Calculated properties

Task: estimate the r²SCAN+rVV10 result for Ag2In2Se3S [C2, monoclinic].
Answer: theoretical density 5.61 g/cm³, energy relative to competing phases 2 meV per atom and cohesion energy 3.36 eV/atom

Q: What does r²SCAN give for YCo2B2 [I4/mmm, tetragonal]?
A: The theoretical density is 6.46 g/cm³, the energy relative to competing phases is -48 meV per atom, the cohesion energy is 5.70 eV/atom and the total DOS at the Fermi energy is 0.30 per eV per atom.

Q: What does r²SCANh give for TlDySe2 [R-3m, rhombohedral]?
A: The theoretical density is 7.53 g/cm³.
In the lab, it shows a density of 7.44 g/cm³ (α-NaFeO2 type, X-ray).

Task: estimate the r²SCAN+D4 result for CdBi [C2/m, monoclinic].
Answer: theoretical density 9.28 g/cm³ and total DOS at the Fermi energy 0.26 per eV per atom

Q: What does r²SCAN give for GeSb2O6 [Pnma] (no spin)?
A: The theoretical density is 5.86 g/cm³ and the cohesion energy is 4.27 eV/atom.

Task: estimate the r²SCAN result for HgTi(BO3)2 [R-3, rhombohedral].
Answer: theoretical density 5.83 g/cm³, energy relative to competing phases 23 meV per atom and cohesion energy 5.81 eV/atom

Q: What does r²SCAN+rVV10 give for Tl2ErCl5 [Pnma, orthorhombic]?
A: The theoretical density is 5.85 g/cm³ and the energy relative to competing phases is -37 meV per atom.

Q: What does r²SCAN give for Co2MnAl [Fm-3m]?
A: The theoretical density is 7.31 g/cm³, the energy relative to competing phases is 8 meV per atom, the cohesion energy is 4.42 eV/atom and the total DOS at the Fermi energy is 0.41 per eV per atom.

Task: estimate the r²SCAN+rVV10 result for V (vanadium) [Im-3m, cubic].
Answer: theoretical density 6.43 g/cm³, cohesion energy 4.93 eV/atom and total DOS at the Fermi energy 1.651 per eV per atom
Experimentally, it has a density of 6100 kg/m³ (at STP) and a cohesive energy of 5.34 eV per atom (heat of atomization).

Q: What does r²SCAN give for Re7B3 [P63mc, hexagonal]?
A: The theoretical density is 18.63 g/cm³, the energy relative to competing phases is 12 meV per atom, the cohesion energy is 7.38 eV/atom and the total DOS at the Fermi energy is 0.47 per eV per atom.
Experimentally, it has a density of 18.629 g/cm³ (X-ray).

Task: estimate the r²SCAN result for La2NiRh2 [Cmce, orthorhombic].
Answer: theoretical density 8.73 g/cm³, energy relative to competing phases 53 meV per atom, cohesion energy 5.29 eV/atom and total DOS at the Fermi energy 0.45 per eV per atom

Q: What does r²SCAN give for Ac2Au2Pb [P4/mbm, tetragonal]?
A: The theoretical density is 11.76 g/cm³, the energy relative to competing phases is -27 meV per atom, the cohesion energy is 4.22 eV/atom and the total DOS at the Fermi energy is 0.48 per eV per atom.

Task: estimate the r²SCAN result for MgHf3N4 [R-3m].
Answer: theoretical density 11.22 g/cm³, energy relative to competing phases 52 meV per atom, cohesion energy 6.77 eV/atom and total DOS at the Fermi energy 0.20 per eV per atom

Q: What does r²SCAN+rVV10 give for Zn3BeSe4 [I-42m, tetragonal]?
A: The theoretical density is 5.16 g/cm³ and the cohesion energy is 3.32 eV/atom.

Q: What does r²SCAN give for Be35TcO36 [P3m1, trigonal]?
A: The theoretical density is 3.22 g/cm³ and the cohesion energy is 6.20 eV/atom.

Task: estimate the r²SCAN result for Nb6RhPd [Pm-3].
Answer: theoretical density 9.25 g/cm³, energy relative to competing phases 13 meV per atom, cohesion energy 6.23 eV/atom and total DOS at the Fermi energy 0.82 per eV per atom

Q: What does r²SCAN give for Cu2BeSnTe4 [I-4, tetragonal]?
A: The theoretical density is 5.87 g/cm³, the energy relative to competing phases is 14 meV per atom and the cohesion energy is 3.23 eV/atom.

Task: estimate the r²SCAN+rVV10 result for Sr3Sb4 [Fdd2, orthorhombic].
Answer: theoretical density 5.14 g/cm³, energy relative to competing phases 11 meV per atom and cohesion energy 3.43 eV/atom

Q: What does HSE06 give for Sr7Ag8In(AsO4)8 [P1, triclinic]?
A: The theoretical density is 5.45 g/cm³ and the energy relative to competing phases is 52 meV per atom.

Q: What does r²SCAN+rVV10 give for AlSiSe [R-3m, rhombohedral]?
A: The theoretical density is 3.17 g/cm³, the energy relative to competing phases is -18 meV per atom and the cohesion energy is 4.33 eV/atom.

Q: What does r²SCAN give for Sc3Mn4Al4 [Immm, orthorhombic]?
A: The theoretical density is 3.85 g/cm³, the energy relative to competing phases is 158 meV per atom, the cohesion energy is 3.82 eV/atom and the total DOS at the Fermi energy is 0.68 per eV per atom.

Q: What does r²SCAN+rVV10 give for La2N [R-3m]?
A: The theoretical density is 6.17 g/cm³, the energy relative to competing phases is 32 meV per atom, the cohesion energy is 5.46 eV/atom and the total DOS at the Fermi energy is 0.48 per eV per atom.

Q: What does r²SCAN give for Pd5Se8 [P-1]?
A: The theoretical density is 5.95 g/cm³, the energy relative to competing phases is 63 meV per atom, the cohesion energy is 3.41 eV/atom and the total DOS at the Fermi energy is 0.09 per eV per atom.

Task: estimate the r²SCAN+rVV10 result for Sc2GaTe [R-3m, rhombohedral].
Answer: theoretical density 5.19 g/cm³, energy relative to competing phases 120 meV per atom, cohesion energy 4.41 eV/atom and total DOS at the Fermi energy 0.42 per eV per atom